Simulation summary

At the DFT-r2SCAN level, the (110) face of cubic antiperovskite Mg3PN shows an ionization potential of 3.18 eV. At the DFT-r2SCAN level, NaGeSi2As3 (P63) shows a density of 4.05 g/cm³ and a cohesive energy of 3.33 eV/atom. At the DFT-r2SCAN level, the (001) face of tetragonal Fe3Rh2Ir3 (#123) shows a surface energy of 2.70 J/m². At the DFT-r2SCAN level, orthorhombic MgSnAsP (#33) shows a bulk modulus of 58 GPa.